Calculated properties

Q: What does r2SCAN on HSE06 geometries give for a titanium substitutional on silicon complexed with an oxygen interstitial defect (Ti_Si–O_i) in 4H-SiC (P63mc, No. 186) (4H polytype, charge +1, spin 1/2, on the quasi-cubic site of Si, about Cs symmetry, nucleus: Si with 4 C at 1.84 to 1.88 Å, 1.84 Å from the atom with the most spin, mean of 2 alike) (remark: the isotropic part lacks core polarization)?
A: The isotropic HFCC of ²⁹Si is 23.0 MHz and the anisotropic ²⁹Si hyperfine constant b (A∥ = a + 2b) is -0.74 MHz.